Calculated properties

1. PbSn2Ba6Ge3 (C2, #5): DFT-r2SCAN average distance from Sn to its 2 nearest neighbors 2.825 angstrom, average distance from Pb to its 2 nearest neighbors 2.912 angstrom